hexagonal calcium zinc oxysulfide (P6_3mc, No. 186) / SevenNet-0+D3(BJ) (machine-learned potential) / lowest optical-branch frequency at the BZ center (negative for an imaginary mode): 68.56 cm⁻¹
tetragonal Ag4LiF5 (I4/m, No. 87) / r²SCAN / length of lattice vector a: 7.423 angstrom / unit-cell edge length c: 4.597 angstrom / density ρ: 6.994 g cm⁻³ / mean NN distance: 2.169 angstrom
tetragonal AlCu2Rh (P4/mmm, No. 123) / r²SCAN / density ρ: 8.519 g cm⁻³ / mean NN distance: 2.526 angstrom / length of lattice vector a: 3.573 angstrom / unit-cell edge length c: 3.924 angstrom / mean bond length between the Rh site and its 12 nearest neighbours: 2.611 angstrom
orthorhombic ZnCd2Te3 (Imm2, No. 44) / HSE / computed energy gap: 1.66 eV
MgHgZnTe3 (Imm2) / HSE12s / computed energy gap: 1.58 eV
orthorhombic Nb2VC2 (Immm, No. 71) / GGA-PBEsol / computed energy gap: 0.00 eV
tetragonal CdNiCo2N (P4/mmm, No. 123) / SCAN (remark: doubtful: the cells may be in different spin or electronic states, so their differences needn't come from the stated change) / net magnetic moment μ: 0.59 μB/atom
hexagonal WZnN2 (P6_3/mmc, No. 194) / SevenNet-l3i5 (machine-learned potential) / volume per atom: 10.1 Å^3/atom
Ga3AlAs3N (Pmm2) / GGA-PBEsol (remark: without LO-TO splitting) / ω_max(Γ): 499 cm⁻¹
orthorhombic Al3TaTi2 (Cmmm, No. 65) / HSE (remark: without LO-TO splitting) / ω_max(Γ): 326 cm⁻¹
SrPdO3 (C2/m), +1% biaxial strain in the (010) plane / r²SCAN / computed energy gap: 1.69 eV
trigonal NiSr2BaSi2O8 (P-3m1, No. 164) / PBEsol+U+SOC (remark: doubtful) / electron effective mass m*: 4.80 m_0
orthorhombic Ti2SnCaO6 (Amm2, No. 38) / r²SCAN (remark: doubtful) / electron effective mass m*: 1.37 m_0
trigonal AlGa3N4 (P3m1, No. 156), (0001)-plane biaxial strain: -1.2% / LDA / strain-induced change in total energy: 4.849 meV/atom / average in-plane stress (tensile positive): -5.766 GPa
tetragonal Al2CuNi (P4/mmm, No. 123), cell parameters taken from NiPtAl2 / BEEF-vdW / net magnetic moment μ: 0.00 μB/atom
scheelite-type CaMoO4 (I41/a), +1% uniaxial strain along [001] / GGA-PBEsol / strain-induced change in total energy: 0.402 meV/atom / stress along the uniaxial loading direction (positive for tension): 1.003 GPa